Computed values

Task: estimate the DFT-r2SCAN result for CuMoS4Ti (Imma).
Answer: crystallographic density Dx 4.44 g cm⁻³, energy relative to the most stable decomposition products 83 meV atom⁻¹, crystal binding energy relative to isolated atoms 4.73 eV atom⁻¹ and D(EF) 0.11 per eV per atom

Q: What does r2SCAN+rVV10 give for IrRuSe6Ta (Pmn21)?
A: The crystallographic density Dx is 8.16 g cm⁻³, the energy relative to the most stable decomposition products is 47 meV atom⁻¹ and the crystal binding energy relative to isolated atoms is 4.95 eV atom⁻¹.

Task: estimate the r2SCAN+rVV10 result for AlSb2Zr2 (P21).
Answer: crystallographic density Dx 6.78 g cm⁻³, energy relative to the most stable decomposition products 175 meV atom⁻¹, crystal binding energy relative to isolated atoms 4.81 eV atom⁻¹ and D(EF) 0.48 per eV per atom

Task: estimate the DFT-r2SCAN result for orthorhombic molybdenum digermanide.
Answer: crystallographic density Dx 8.50 g cm⁻³, energy relative to the most stable decomposition products -75 meV atom⁻¹, crystal binding energy relative to isolated atoms 4.61 eV atom⁻¹ and D(EF) 0.10 per eV per atom
Experimentally, MoGe2 (β, MoSi2 type, I4/mmm) has a density of 8.91 g/cm³ (calculated from X-ray cell).

Q: What does r2SCAN+rVV10 give for Ag3O3Sb (P-31m)?
A: The crystallographic density Dx is 8.06 g cm⁻³, the crystal binding energy relative to isolated atoms is 3.78 eV atom⁻¹ and the D(EF) is 0.088 per eV per atom.

Task: estimate the r2SCAN+rVV10 result for AsSbSe4 (C2).
Answer: crystallographic density Dx 5.26 g cm⁻³, energy relative to the most stable decomposition products 13 meV atom⁻¹ and crystal binding energy relative to isolated atoms 2.94 eV atom⁻¹

Task: estimate the r2SCAN+rVV10 result for Bi4Ir3O12 (P21/c) (spin-restricted).
Answer: crystallographic density Dx 10.35 g cm⁻³, crystal binding energy relative to isolated atoms 4.68 eV atom⁻¹ and D(EF) 0.247 per eV per atom

Q: What does r2SCAN+rVV10 give for Nb3S6Sb (P63/mcm)?
A: The crystallographic density Dx is 4.91 g cm⁻³, the energy relative to the most stable decomposition products is 13 meV atom⁻¹ and the crystal binding energy relative to isolated atoms is 5.27 eV atom⁻¹.

Task: estimate the r2SCAN+rVV10 result for F7GaGe (C2221).
Answer: crystallographic density Dx 4.68 g cm⁻³, energy relative to the most stable decomposition products 25 meV atom⁻¹ and crystal binding energy relative to isolated atoms 4.19 eV atom⁻¹

Task: estimate the r2SCAN+U result for Fe3MoO6 (R-3).
Answer: crystallographic density Dx 5.31 g cm⁻³

Task: estimate the r2SCAN+rVV10 result for AlBiGe (Cc).
Answer: crystallographic density Dx 5.95 g cm⁻³, energy relative to the most stable decomposition products 80 meV atom⁻¹, crystal binding energy relative to isolated atoms 3.37 eV atom⁻¹ and D(EF) 0.00 per eV per atom

Task: estimate the DFT-r2SCAN result for NbNi2Si (Pmn21) (spin-restricted).
Answer: crystallographic density Dx 7.84 g cm⁻³, crystal binding energy relative to isolated atoms 5.63 eV atom⁻¹ and D(EF) 0.725 per eV per atom

Task: estimate the r2SCAN+rVV10 result for indium monoantimonide (C2/m).
Answer: crystallographic density Dx 5.55 g cm⁻³, energy relative to the most stable decomposition products 171 meV atom⁻¹, crystal binding energy relative to isolated atoms 2.75 eV atom⁻¹ and D(EF) 0.03 per eV per atom
In experiments on InSb (F-43m), the cohesive energy is 2.78 eV per atom (enthalpy of atomisation). In experiments on InSb (zincblende, F-43m), the density is 5.7751 g/cm³ (300 K).

Task: estimate the r2SCAN+rVV10 result for AsMnRb (P4/nmm).
Answer: crystallographic density Dx 4.58 g cm⁻³, energy relative to the most stable decomposition products -139 meV atom⁻¹ and crystal binding energy relative to isolated atoms 3.11 eV atom⁻¹

Task: estimate the DFT-r2SCAN result for MoSi2-type FeAl2 (I4/mmm).
Answer: crystallographic density Dx 4.81 g cm⁻³, crystal binding energy relative to isolated atoms 4.21 eV atom⁻¹ and D(EF) 0.007 per eV per atom

Q: What does r2SCAN+rVV10 give for GeSb2Se7 (R-3m)?
A: The crystallographic density Dx is 6.02 g cm⁻³, the energy relative to the most stable decomposition products is 207 meV atom⁻¹, the crystal binding energy relative to isolated atoms is 2.89 eV atom⁻¹ and the D(EF) is 0.61 per eV per atom.

Task: estimate the r2SCAN+rVV10 result for trifluoroarsine (P213) (spin-restricted).
Answer: crystallographic density Dx 3.07 g cm⁻³ and crystal binding energy relative to isolated atoms 3.69 eV atom⁻¹

Q: What does DFT-r2SCAN give for Ba2WP3 (P-1)?
A: The crystallographic density Dx is 5.20 g cm⁻³ and the crystal binding energy relative to isolated atoms is 4.73 eV atom⁻¹.

Q: What does r2SCAN+rVV10 give for Cl7PrZr (P-1)?
A: The crystallographic density Dx is 3.22 g cm⁻³ and the energy relative to the most stable decomposition products is 23 meV atom⁻¹.

Q: What does r2SCAN+rVV10 give for In3S6Sc (P-31m)?
A: The crystallographic density Dx is 4.43 g cm⁻³, the energy relative to the most stable decomposition products is 69 meV atom⁻¹ and the crystal binding energy relative to isolated atoms is 4.13 eV atom⁻¹.

Q: What does DFT-r2SCAN give for CrB-type ScSi (Cmcm)?
A: The crystallographic density Dx is 3.35 g cm⁻³, the energy relative to the most stable decomposition products is -78 meV atom⁻¹, the crystal binding energy relative to isolated atoms is 5.22 eV atom⁻¹ and the D(EF) is 0.49 per eV per atom.
As measured, ScSi (Cmcm) has a density of 3.36 g/cm³ (CrB type).

Q: What does r2SCAN+rVV10 give for AgBSe3Zn (I-42d)?
A: The crystallographic density Dx is 5.80 g cm⁻³, the energy relative to the most stable decomposition products is 72 meV atom⁻¹ and the crystal binding energy relative to isolated atoms is 3.53 eV atom⁻¹.

Task: estimate the DFT-r2SCAN result for GeS5Sr2Zn (Cmce).
Answer: crystallographic density Dx 3.63 g cm⁻³, energy relative to the most stable decomposition products 69 meV atom⁻¹ and crystal binding energy relative to isolated atoms 4.06 eV atom⁻¹

Task: estimate the DFT-r2SCAN result for AlAuO6W (P21/m) (spin-restricted).
Answer: crystallographic density Dx 7.70 g cm⁻³ and crystal binding energy relative to isolated atoms 5.46 eV atom⁻¹